Computed values

Mo(110) (bare) against a-Si3N4 terminated by NH2 at 4.3 per nm² and NH at 4.3 per nm², initial uptake of tricarbonyl(cycloheptatriene)molybdenum after the inhibitor acetylacetone (enol) (100 Pa; a full layer wherever it stays), precursor at 10 Pa; transition-state theory on r2SCAN+rVV10 (no better than guessing on published processes) (remark: this method missed its lab check on sticking probabilities; first steps on ideal surfaces, not a film's selectivity; one patch of a glass that a learned potential made; the slab has a lower form; this approach missed its lab check on selectivity; uptake on Mo(110) may be too high); log10(R_Mo(110)/R_Si3N4) for uptake at 150 °C: -13.3; log10(R_Mo(110)/R_Si3N4) for uptake at 250 °C: -11.3; log10(R_Mo(110)/R_Si3N4) for uptake at 350 °C: -9.9